Simulation summary

With DFT-r2SCAN, we obtain for Sc replacing Ta (Sc<sub>Ta</sub>) (site 2 of 3) in Al<sub>2</sub>Ta<sub>5</sub>TiC<sub>4</sub> (space group P-3m1, no. 164) (1 out of 20) a lattice parameter a of 3.102 angstrom, a c-axis length of 18.94 angstrom, a mean distance between the dopant and its 3 nearest neighbours of 2.224 angstrom and a relative change in volume per atom of 0.701 %.
With DFT-r2SCAN, we obtain for Rb2NiBr4Cl2 (space group I4/mmm) a lattice parameter a of 7.151 angstrom, a c-axis length of 10.33 angstrom, a density of 3.900 g/cm³, an average nearest-neighbor distance of 2.611 angstrom and a minimum interatomic distance of 2.231 angstrom.
Calculations on As replacing S (As<sub>S</sub>) (site 2 of 4) in Zn<sub>2</sub>HgS<sub>3</sub> (space group R3, no. 146) (1 out of 24) with DFT-r2SCAN yield a lattice parameter a of 6.788 angstrom, a c-axis length of 19.50 angstrom, a mean distance between the dopant and its 4 nearest neighbours of 2.435 angstrom and a relative change in volume per atom of 0.346 %.
Calculations on ZnCsBr<sub>3</sub> (space group C2/m, no. 12) with DFT-HSE06 yield a lattice parameter a of 12.74 angstrom, a b of 10.29 angstrom, a c-axis length of 5.887 angstrom, a density of 3.771 g/cm³, an average nearest-neighbor distance of 2.673 angstrom and an angle β between the conventional lattice vectors a and c of 91.75 degrees.
Calculations on Sn substituting for Ge in CuGePS (space group R3m) (1 in 13) with DFT-r2SCAN yield a lattice parameter a of 3.762 angstrom, a c-axis length of 18.51 angstrom, a mean distance between the dopant and its 4 nearest neighbours of 2.494 angstrom and a relative change in volume per atom of 1.034 %.
With r²SCAN+D3(BJ), we obtain for 6R-TaS<sub>2</sub> a lattice parameter a of 3.339 angstrom and a c-axis length of 35.81 angstrom. Measurements on it find a = 3.335, c = 35.85 Å (6R).
Calculations on Ag replacing Sb (Ag<sub>Sb</sub>) in Bi<sub>2</sub>Hf<sub>4</sub>SbP (space group P-3m1, no. 164) (1 out of 4) with DFT-r2SCAN yield a lattice parameter a of 3.942 angstrom, a c-axis length of 13.62 angstrom, a mean distance between the dopant and its 6 nearest neighbours of 2.755 angstrom and a relative change in volume per atom of -0.578 %.
Calculations on Zn substituting for Al (8-fold site) in Y2Pt4AgAl3 (space group P-4m2) (16.7% Zn) with DFT-r2SCAN yield a lattice parameter a of 4.036 angstrom, a c-axis length of 11.38 angstrom, a mean distance between the dopant and its 8 nearest neighbours of 2.827 angstrom and a relative change in volume per atom of -0.060 %.
With DFT-r2SCAN, we obtain for Bi replacing As (Bi<sub>As</sub>) (9-fold site) in Rh<sub>6</sub>SrAs<sub>4</sub> (space group P-6m2, no. 187) (1 out of 12) a lattice parameter a of 7.307 angstrom, a c-axis length of 3.860 angstrom, a mean distance between the dopant and its 9 nearest neighbours of 2.681 angstrom and a relative change in volume per atom of 2.454 %.
With DFT-r2SCAN, we obtain for substitutional Cs on the Rb site (site 3 of 3) in monoclinic intermetallic Rb3KZn2Sn2 (space group Pm) (1 in every 12 substituted) a lattice parameter a of 6.797 angstrom, a b of 6.627 angstrom, a c-axis length of 7.230 angstrom, a mean distance between the dopant and its 15 nearest neighbours of 4.107 angstrom and a relative change in volume per atom of 0.702 %.
With DFT-r2SCAN, we obtain for Sn<sub>2</sub>InMg<sub>7</sub> (space group I4/mmm, no. 139) a lattice parameter a of 4.815 angstrom, a c-axis length of 21.01 angstrom, a density of 3.561 g/cm³, an average nearest-neighbor distance of 2.963 angstrom and a minimum interatomic distance of 2.938 angstrom.
With DFT-r2SCAN, we obtain for Mg replacing Ge (Mg<sub>Ge</sub>) in Hf<sub>3</sub>Ge<sub>2</sub> (space group P4/mbm, no. 127) (1 out of 12) a lattice parameter a of 7.179 angstrom, a c-axis length of 3.673 angstrom, a mean distance between the dopant and its 9 nearest neighbours of 2.848 angstrom and a relative change in volume per atom of 0.939 %.
Calculations on Li replacing Pt (Li<sub>Pt</sub>) in L12 AgPt<sub>3</sub> (1 out of 24) with DFT-r2SCAN yield a lattice parameter a of 3.962 angstrom, a mean distance between the dopant and its 12 nearest neighbours of 2.776 angstrom and a relative change in volume per atom of -0.412 %.
With DFT-r2SCAN, we obtain for Te substituting for Ga in hexagonal InGaO3 (space group P63/mmc) (12.5% Te) a lattice parameter a of 3.366 angstrom, a c-axis length of 12.13 angstrom, a mean distance between the dopant and its 5 nearest neighbours of 2.135 angstrom and a relative change in volume per atom of 3.479 %.
With DFT-r2SCAN, we obtain for Pb replacing In (Pb<sub>In</sub>) in InAuZr (space group F-43m, no. 216) (1 out of 8) a lattice parameter a of 6.482 angstrom, a mean distance between the dopant and its 4 nearest neighbours of 2.851 angstrom and a relative change in volume per atom of 0.684 %.
Calculations on NbWMn4 (space group F-43m) with DFT-PBEsol yield a lattice parameter a of 6.670 angstrom.
Calculations on Ru replacing Ir (Ru<sub>Ir</sub>) in Ni<sub>2</sub>IrGe (space group P4/mmm, no. 123) (1 out of 8) with DFT-r2SCAN yield a lattice parameter a of 3.618 angstrom, a c-axis length of 3.731 angstrom, a mean distance between the dopant and its 12 nearest neighbours of 2.585 angstrom and a relative change in volume per atom of -0.177 %.
Calculations on C replacing N (C<sub>N</sub>) (site 2 of 3) in MoNb<sub>2</sub>N<sub>3</sub> (space group P-6m2, no. 187) (1 out of 24) with DFT-r2SCAN yield a lattice parameter a of 2.952 angstrom, a c-axis length of 16.63 angstrom, a mean distance between the dopant and its 6 nearest neighbours of 2.192 angstrom and a relative change in volume per atom of 0.129 %.
Calculations on Y<sub>4</sub>AsTe<sub>3</sub> (space group Cmmm, no. 65) with DFT-r2SCAN yield a lattice parameter a of 8.705 angstrom, a b of 12.20 angstrom and a c-axis length of 4.261 angstrom.
With DFT-r2SCAN, we obtain for As replacing S (As<sub>S</sub>) in ordered Mg<sub>0.5</sub>Zn<sub>0.5</sub>S (space group P-4m2, no. 115) (1 out of 16) a lattice parameter a of 3.899 angstrom, a c-axis length of 5.619 angstrom, a mean distance between the dopant and its 4 nearest neighbours of 2.513 angstrom and a relative change in volume per atom of 1.225 %.
Calculations on O replacing N (O<sub>N</sub>) (next to 1 Al and 5 Sc) in Al<sub>2</sub>Sc<sub>3</sub>YN<sub>6</sub> (space group Cm, no. 8) (doped with 16.7% oxygen) with DFT-r2SCAN yield a lattice parameter a of 16.16 angstrom, a b of 3.085 angstrom, a c-axis length of 5.537 angstrom, a mean distance between the dopant and its 6 nearest neighbours of 2.269 angstrom and a relative change in volume per atom of -0.042 %.
With DFT-r2SCAN, we obtain for Sn replacing Al (Sn<sub>Al</sub>) (5-fold site) in Al<sub>6</sub>AuBa (space group P4/mmm, no. 123) (1 out of 24) a lattice parameter a of 4.486 angstrom, a c-axis length of 8.519 angstrom, a mean distance between the dopant and its 5 nearest neighbours of 2.795 angstrom and a relative change in volume per atom of 1.164 %.
Calculations on ZnTlCl<sub>3</sub> (space group Cc, no. 9) with DFT-HSE06 yield a lattice parameter a of 8.605 angstrom and a c-axis length of 7.158 angstrom.
Calculations on Cr replacing vanadium (Cr<sub>V</sub>) (6-fold site) in Mo<sub>3</sub>V<sub>3</sub>B<sub>4</sub> (space group C2, no. 5) (1 out of 9) with DFT-r2SCAN yield a lattice parameter a of 8.243 angstrom, a b of 8.246 angstrom, a c-axis length of 3.088 angstrom, a mean distance between the dopant and its 6 nearest neighbours of 2.276 angstrom and a relative change in volume per atom of -0.445 %.